Calculated properties

Task: estimate the hybrid DFT (HSE06) result for Si-site Be complexed with Si-site Ti in 4H-SiC (4H polytype, charge 0, spin 1, on the hexagonal site of Si and the quasi-cubic site of Si, about Cs symmetry) (remark: such values missed their lab check; not corrected for spin contamination).
Answer: zero-field splitting D (spin-spin part only) 2072 MHz and size of the zero-field splitting E (spin-spin part only) 427 MHz